First-principles data

- SiH$_3$CH$_3$(a) → SiH$_2$CH$_3$(a) + H(a) step on the C49-TiSi$_2$(021) slab terminated by Si (bulk cell with a < c < b): harmonic transition-state theory on r2SCAN+rVV10//rev-vdW-DF2 (remark: the same calculation in rev-vdW-DF2 missed its lab check on barriers; DFT didn't follow the whole path) base-10 logarithm of the forward reaction rate constant in s⁻¹ at 200 °C 12.8, base-10 logarithm of the forward reaction rate constant in s⁻¹ at 300 °C 12.6, base-10 logarithm of the forward reaction rate constant in s⁻¹ at 400 °C 12.5, log10 of the backward rate constant in site⁻¹ s⁻¹ at 300 °C and unit coverages 1.8, log10 of the reactive uptake coefficient per gas-surface collision at T = 300 °C -0.5
- decomposition of surface-bound CH$_3$O to surface-bound CH$_3$ and oxygen adatom on Mo(111): harmonic transition-state theory on rev-vdW-DF2 (remark: this method missed its lab check on barriers) base-10 logarithm of the forward reaction rate constant in s⁻¹ at 200 °C 0.7, base-10 logarithm of the forward reaction rate constant in s⁻¹ at 300 °C 2.8, base-10 logarithm of the forward reaction rate constant in s⁻¹ at 400 °C 4.3, log10 of the backward rate constant in site⁻¹ s⁻¹ at 300 °C and unit coverages -6.7
- reaction Rh(MeCp)(chd)* → Rh(cyclo[C(CH2)CHCHCHCH])(chd)* + H* on Rh(211), chd: 1,3-cyclohexadiene: harmonic transition-state theory on rev-vdW-DF2 (remark: this method missed its lab check on barriers) base-10 logarithm of the forward reaction rate constant in s⁻¹ at 200 °C 9.0, base-10 logarithm of the forward reaction rate constant in s⁻¹ at 300 °C 9.7, base-10 logarithm of the forward reaction rate constant in s⁻¹ at 400 °C 10.1, log10 of the reactive uptake coefficient per gas-surface collision at T = 300 °C 0.0
- reaction Ir(chd)* → Ir* + chd* on Ir(111), chd: 1,3-cyclohexadiene: harmonic transition-state theory on r2SCAN+rVV10//rev-vdW-DF2 (remark: the same calculation in rev-vdW-DF2 missed its lab check on barriers; DFT didn't follow the whole path) base-10 logarithm of the forward reaction rate constant in s⁻¹ at 200 °C 1.4, base-10 logarithm of the forward reaction rate constant in s⁻¹ at 300 °C 3.1, base-10 logarithm of the forward reaction rate constant in s⁻¹ at 400 °C 4.3, log10 of the backward rate constant in site⁻¹ s⁻¹ at 300 °C and unit coverages 8.3
- the reaction C2H4* → 2 CH2* on Ru(10-15): harmonic transition-state theory on optB88-vdW//rev-vdW-DF2 (remark: the same calculation in rev-vdW-DF2 missed its lab check on barriers) base-10 logarithm of the forward reaction rate constant in s⁻¹ at 200 °C 2.5, base-10 logarithm of the forward reaction rate constant in s⁻¹ at 300 °C 4.4, base-10 logarithm of the forward reaction rate constant in s⁻¹ at 400 °C 5.8, log10 of the backward rate constant in site⁻¹ s⁻¹ at 300 °C and unit coverages 5.9, log10 of the reactive uptake coefficient per gas-surface collision at T = 300 °C 0.0
- the reaction CH3NCH* → CH3NC* + H* on Al/Rh-terminated RhAl(110): harmonic transition-state theory on optB88-vdW//rev-vdW-DF2 (remark: the same calculation in rev-vdW-DF2 missed its lab check on barriers; a much lower path may exist) base-10 logarithm of the forward reaction rate constant in s⁻¹ at 200 °C 3.4, base-10 logarithm of the forward reaction rate constant in s⁻¹ at 300 °C 5.3, base-10 logarithm of the forward reaction rate constant in s⁻¹ at 400 °C 6.7, log10 of the backward rate constant in site⁻¹ s⁻¹ at 300 °C and unit coverages 2.3
- breakdown of CH$_2$OH already adsorbed on copper (111) into CH$_2$* and OH*: harmonic transition-state theory on optB88-vdW//rev-vdW-DF2 (remark: the same calculation in rev-vdW-DF2 missed its lab check on barriers) base-10 logarithm of the forward reaction rate constant in s⁻¹ at 200 °C 3.9, base-10 logarithm of the forward reaction rate constant in s⁻¹ at 300 °C 5.6, base-10 logarithm of the forward reaction rate constant in s⁻¹ at 400 °C 6.7, log10 of the backward rate constant in site⁻¹ s⁻¹ at 300 °C and unit coverages 3.6
- the reaction SiF* + H* → HF* + Si* on Ni/Si-terminated NiSi(010) (axes b < a < c): harmonic transition-state theory on rev-vdW-DF2 (remark: this method missed its lab check on barriers) base-10 logarithm of the per-site forward rate constant in s⁻¹ at 200 °C and unit coverages -10.1, base-10 logarithm of the per-site forward rate constant in s⁻¹ at 300 °C and unit coverages -6.0, base-10 logarithm of the per-site forward rate constant in s⁻¹ at 400 °C and unit coverages -3.2, log10 of the backward rate constant in site⁻¹ s⁻¹ at 300 °C and unit coverages 8.8
- the reaction BC* → B* + C* on Al-terminated θ-CuAl2(001): harmonic transition-state theory on optB88-vdW//rev-vdW-DF2 (remark: the same calculation in rev-vdW-DF2 missed its lab check on barriers; the saddle has no imaginary mode on a rigid slab; the barrier may be too low, as DFT didn't follow the whole path) base-10 logarithm of the forward reaction rate constant in s⁻¹ at 200 °C -6.2, base-10 logarithm of the forward reaction rate constant in s⁻¹ at 300 °C -2.8, base-10 logarithm of the forward reaction rate constant in s⁻¹ at 400 °C -0.5, log10 of the backward rate constant in site⁻¹ s⁻¹ at 300 °C and unit coverages 2.2
- Mo(NH$_2$)F$_5$_ads → MoF$_5$_ads + NH$_2$_ads on Mo$_2$N(001) (β phase, Mo/N surface termination): harmonic transition-state theory on rev-vdW-DF2 (remark: this method missed its lab check on barriers) base-10 logarithm of the forward reaction rate constant in s⁻¹ at 200 °C 9.2, base-10 logarithm of the forward reaction rate constant in s⁻¹ at 300 °C 9.7, base-10 logarithm of the forward reaction rate constant in s⁻¹ at 400 °C 10.0, log10 of the backward rate constant in site⁻¹ s⁻¹ at 300 °C and unit coverages -4.8
- the reaction CH2NCH* → CH2NC* + H* on Si-terminated IrSi(011) (axes b < a < c): harmonic transition-state theory on r2SCAN+rVV10//rev-vdW-DF2 (remark: the same calculation in rev-vdW-DF2 missed its lab check on barriers) base-10 logarithm of the forward reaction rate constant in s⁻¹ at 200 °C 5.7, base-10 logarithm of the forward reaction rate constant in s⁻¹ at 300 °C 7.0, base-10 logarithm of the forward reaction rate constant in s⁻¹ at 400 °C 7.9, log10 of the backward rate constant in site⁻¹ s⁻¹ at 300 °C and unit coverages 5.3
- the reaction CH2NCH2* → CH2N* + CH2* on N/Ti-terminated TiN(100): harmonic transition-state theory on rev-vdW-DF2 (remark: this method missed its lab check on barriers) base-10 logarithm of the forward reaction rate constant in s⁻¹ at 200 °C -4.8, base-10 logarithm of the forward reaction rate constant in s⁻¹ at 300 °C -1.5, base-10 logarithm of the forward reaction rate constant in s⁻¹ at 400 °C 0.9, log10 of the backward rate constant in site⁻¹ s⁻¹ at 300 °C and unit coverages 6.0